First-principles data

Q: What does scalar-relativistic Hartree-Fock give for an isolated pair of neutral N and Se atoms (lowest electronic state found, head-on collision, by centre-of-mass energy) (remark: not checked against measurements)?
A: The minimum approach distance at an energy of 1000 eV is 0.394 Å and the minimum approach distance at an energy of 3000 eV is 0.2476 Å.

Task: estimate the GGA-PBEsol result for interstitial boron (B(i)) diffusion in alpha-quartz SiO2 (P3221, trigonal) (path: the lowest for long-range travel along one line, charge +3) (remark: a rival form or path lies close; not checked against measurements).
Answer: lowest eigenvalue of the saddle-point elastic dipole tensor relative to the orientation-averaged ground state (positive for lattice expansion) -4.3 eV, middle eigenvalue of ΔP = P_saddle − ⟨P_ground state⟩, with ⟨ ⟩ the average over orientations (positive for lattice expansion) -1.5 eV and largest eigenvalue of ΔPij = Pij(saddle) − ⟨Pij(ground state)⟩ averaged over orientations (positive for lattice expansion) 2.1 eV

Q: What does r²SCAN+rVV10 give for HfF4 on the hydroxylated (0001) face of alpha-phase Al2O3 bearing 15.3 bridging OH nm⁻² (coverage 0.73 per nm², intact)?
A: The shortest Hf-O bond length between adsorbate and surface is 2.37 Å, the smallest H-acceptor separation among surface-donated O-H···F hydrogen bonds is 1.71 Å and the largest change in d(Hf–F) from the free to the adsorbed molecule is 0.093 Å.

Task: estimate the scalar-relativistic r²SCAN result for the Ca + Tl system (two neutral atoms in free space) (lowest electronic state found, spin-unrestricted) (remark: spin-contaminated, so the true ground state's may differ).
Answer: Nα − Nβ at R = 2.8 Å 1

Q: What does HISS give for oxygen interstitial in low-density a-InGaZnO4 with a density of 5.53 g cm⁻³ (at a site where it rests at charge 0 as a peroxide ion, with O bonded to Zn at 1.98 Å, In at 2.17 Å, and O bonded to Ga at 1.99 Å, Zn at 2.05 Å, In at 2.57 Å) (remark: a learned potential made the glass; not checked against measurements, and a related check on crystals missed; one site in one model)?
A: The Ec − ε(0/2−) is 1.28 eV and the ε(0/2−) − Ev is 2.29 eV.

Task: estimate the rev-vdW-DF2//r²SCAN+rVV10 result for the reaction Ge2H6(g) → GeH3* + GeH3* (dissociative adsorption) at the two atoms of one dimer (bare Si and bare Si) on Cl/Si(001)-(2×1), Cl-covered everywhere but the reaction site (2.36 nm² cell) (remark: r2SCAN+rVV10 missed its lab check on barriers; a lower path may exist).
Answer: forward reaction barrier from the adsorbed state 0.87 eV, apparent activation energy (TS relative to the separated reactants) 0.08 eV and activation energy of the reverse reaction 2.53 eV

Task: estimate the r²SCAN+rVV10 result for RuO4 on a β-Si3N4(0001) substrate with OH and NH areal densities of 6.0 and 6.0 nm⁻², respectively (coverage 0.67 per nm², intact) (remark: the surface is metastable, as it has a lower form).
Answer: smallest H-acceptor separation among surface-donated N-H···O hydrogen bonds 2.29 Å and largest change in d(Ru–O) from the free to the adsorbed molecule 0.011 Å

Task: estimate the scalar-relativistic PBE0 result for the Ta + Pt system (two neutral atoms in free space) (lowest electronic state found, head-on collision, by centre-of-mass energy) (remark: not checked against measurements).
Answer: minimum approach distance at an energy of 300 eV 0.993 Å, minimum approach distance at an energy of 1000 eV 0.765 Å and minimum approach distance at an energy of 3000 eV 0.582 Å

Task: estimate the HSE06 on r²SCAN geometries result for an O atom (neighbours Zn at 2.07 Å (which has 4 O), In at 2.09 Å (4 O), In at 2.13 Å (5 O), In at 2.64 Å (5 O); 2.39 Å from the defect) at an O vacancy (charge +1; the missing O was bonded to 2 In and 1 Zn; nearest metals Zn at 1.7 Å, In at 1.8 Å, In at 2.3 Å, In at 3.3 Å and Zn at 3.6 Å) in amorphous In-Zn mixed oxide with a molar In-to-Zn ratio of 1:2 (remark: not checked against measurements; a learned potential made the glass; this form is never the stable one in HSE06).
Answer: ¹⁷O isotropic hyperfine coupling constant -44.3 MHz, ¹⁷O hyperfine principal value (smallest in magnitude) -34.2 MHz, principal ¹⁷O HFCC (middle in magnitude) -35.3 MHz and principal ¹⁷O hyperfine coupling constant of largest magnitude -63.5 MHz

Task: estimate the PBEsol + dilute-defect thermodynamics with r²SCAN vibrations result for a nickel-on-silicon antisite (NiSi) in nickel silicide (Ni2Si) (Pnma, orthorhombic) (remark: not checked against measurements).
Answer: log10 of the equilibrium defect site fraction (per lattice site) at 400 °C, on-stoichiometry -7.4, lg cd at thermal equilibrium, 400 °C, +0.2 at.% Ni off stoichiometry, cd per lattice site -2.7 and lg cd at thermal equilibrium, 400 °C, +0.2 at.% Si off stoichiometry, cd per lattice site -20.6

Task: estimate the r²SCAN-D4//ωB97X-D3(BJ) result for the gas-phase abstraction Ti(N(CH3)2)4 + H → Ti(CH3NCH2)(N(CH3)2)3 + H2 (remark: the same calculation in ωB97M-V missed its lab check on activation energies).
Answer: enthalpy of activation at 298 K (doublet pathway, from separated reactants) -22.8 kJ mol⁻¹

Task: estimate the PBEsol + Landauer transport result for Sc substituting for Al at the Σ5 (210)[001] symmetric tilt grain boundary in L12 Al3Sc (2.68 solute atoms per nm²) (remark: the same calculation in r2SCAN missed its lab check on pure metals' clean boundaries; may not be converged).
Answer: segregation-induced change in GB specific resistance 0.52 fΩ m², resistance-area product 2.00 fΩ m², mean electron reflectance 53.6 % and area-normalized Landauer conductance 0.2684 ×10¹⁵ S/m²

Q: What does r²SCAN ΔSCF on r²SCAN+rVV10 geometries give for an N atom (bonded to 2 H and C, and to Hf of the surface) of intact adsorbed (3-aminopropyl)triethoxysilane on hydroxylated monoclinic HfO2(-111) surface (2.3 terminal OH/nm², 2.3 bridging OH/nm²) (coverage 0.76 per nm²) (remark: not checked against measurements; partly dissociated, with a bond stretched by over 18%; a bond of the surface opens)?
A: The core-level N 1s binding-energy shift (relative to N bonded to 2 H and C in gaseous APTES) is 0.40 eV, the initial-state part of the N 1s shift (relative to N bonded to 2 H and C in gaseous APTES) is 1.97 eV and the final-state (screening) part of the N 1s shift (relative to N bonded to 2 H and C in gaseous APTES) is -1.57 eV.

Q: What does r²SCAN-D4/SMD//B3LYP-D4 give for Si–O bond cleavage in Si(OSiH3)2F-OSiH3 (a cluster model of SiO2) by H3PO4 in aqueous solution (3 further explicit waters, etchant at 1 mol/L, associative path) (remark: this method missed its lab check)?
A: The G_rel of the reactant complex (RC) at 25 °C, with the infinitely separated reactants set to zero is 27.8 kJ mol⁻¹, the Gibbs free energy of the first transition state (Si-O bond formation) relative to the separated reactants at 25 °C is 49.6 kJ mol⁻¹, the relative free energy ΔG of the adduct IM1 at 25 °C (separated reactants taken as zero) is 37.4 kJ mol⁻¹, the ΔG of the second intermediate vs. separated reactants (adduct, 25 °C) is 53.9 kJ mol⁻¹ and the Gibbs free energy change from the separated reactants to the product complex at 25 °C is 30.8 kJ mol⁻¹.

Q: What does r²SCAN give for ZnO (P63mc) with F on 1.39% of the O sites (5.9×10²⁰ cm⁻³) (periodic array of neutral dopants, at the undoped r2SCAN lattice, no spin-orbit coupling) (remark: not checked against measurements)?
A: The VBM shift upon doping, with host-core alignment is -0.016 eV, the VBM spectral weight is 97 %, the F contribution to the valence band maximum is 0.0 %, the host-core-aligned shift of the conduction band minimum (CBM) with doping is -0.044 eV, the remaining spectral weight at the bottom of the conduction band is 99 % and the CBM weight on F is 0.3 %.

Task: estimate the RPBE//rev-vdW-DF2 result for bond scission in SiI3N(C(CH3)(NCH(CH3)2))(CH(CH3)2)* giving iPr-amd* + SiI3* on CoSi(100) with mixed Co/Si termination (iPr-amd: N,N'-diisopropylacetamidinate) (remark: not checked against measurements; an adsorbate has partly split; a lower, chelated state may have been missed).
Answer: ΔEr (each adsorbed species calculated separately) -1.55 eV

Task: estimate the harmonic transition-state theory on r²SCAN+rVV10//rev-vdW-DF2 result for the reaction MoO(NH3)Cl3* → MoO(HCl)(NH2)Cl2* on Mo/N-terminated β-Mo2N(001) (remark: the same calculation in rev-vdW-DF2 missed its lab check on barriers).
Answer: log10(kf/s⁻¹) at 200 °C -1.4, log10(kf/s⁻¹) at 300 °C 0.9, log10(kf/s⁻¹) at 400 °C 2.6 and log10 kb(300 °C) in s⁻¹, backward reaction 9.9

Q: What does PBEsol ΔSCF on HSE06 geometries give for an O atom (bonded to 1 Ga at 1.89 Å, 1 Zn at 1.93 Å and 1 W at 1.97 Å; bonded to the added W; 1.9 Å into the amorphous InGa3Zn2O8 from the interface) at W on Ga's site with added H (charge +3; spin moment 1 μB; 2.7 Å into the amorphous InGa3Zn2O8 from the interface) in a stack of amorphous Al2O3 on amorphous InGa3Zn2O8 (remark: atoms' shifts narrowly missed their lab check; one small model of the interface; the mean of any spin-split line; includes a wider rearrangement of the stack; a lower structure may be missing)?
A: The change in the same atom's O 1s binding energy on introducing the defect is 0.75 eV.

Q: What does RPBE on r²SCAN geometries give for Li on W's site at the top of the slip by 1/2[11-1] on (112) in W (Im-3m) (remark: not checked against measurements)?
A: The ΔE_seg (site adjacent to the fault plane, nearest position, negative = segregation favored) is -0.563 eV.

Task: estimate the GGA-PBEsol result for magnesium palladium phosphide (MgPd5P) (P4/mmm, tetragonal) (remark: not checked against measurements).
Answer: EPC constant λ 0.175, λtr (∥ a) 0.181, transport EPC constant λtr (c axis) 0.182 and logarithmic mean phonon energy, ω_log 15.7 meV

Q: What does r²SCAN give for ZnO:Se (wurtzite, 2.08% of anion sites substituted) (stress-free, Zn48O47Se cell, single domain) (remark: the same calculation in r2SCAN+rVV10 missed its lab check)?
A: The piezoelectric strain coefficient d33 is 11.5 pm/V, the piezoelectric strain coefficient d31 is -5.7 pm/V, the piezoelectric strain coefficient d15 is -12.9 pm/V and the thin-film piezoelectric coefficient d33,f along c, substrate-clamped is 5.75 pm/V.

Q: What does harmonic transition-state theory on optB88-vdW//rev-vdW-DF2 give for the reaction Ru(cymene)(tmm)* → Ru(CH2C(CH)CH2)(cymene)* + H* on Ru(0001) (cymene: p-cymene, tmm: trimethylenemethane) (remark: the same calculation in rev-vdW-DF2 missed its lab check on barriers; the path may rise further; only an estimate, as no saddle converged)?
A: The log10(kf/s⁻¹) at 200 °C is 6.9, the log10(kf/s⁻¹) at 300 °C is 7.9, the log10(kf/s⁻¹) at 400 °C is 8.5, the lg(k_rev/s⁻¹) at 300 °C, site-normalised, unit coverages is -17.8 and the reactive sticking coefficient at 300 °C (log10) is 0.0.

Q: What does B2GP-PLYP-D3(BJ)//ωB97X-D3(BJ) give for electron ionization of gaseous WCl5(OH) with neutral loss of WCl5 to leave OH⁺ and 2 free electrons (remark: not checked against measurements)?
A: The thermodynamic threshold energy at 0 K is 15.95 eV.

Q: What does RPBE on rescaled rev-vdW-DF2 geometries give for the Al-terminated Al3Ti(110) surface with one Al atom at 4.0 Å depth replaced by Ag (remark: the same calculation in rev-vdW-DF2 missed its lab check on pure metals)?
A: The E_sub (Ag replacing Al, solid Ag and Al as references) is 1.42 eV.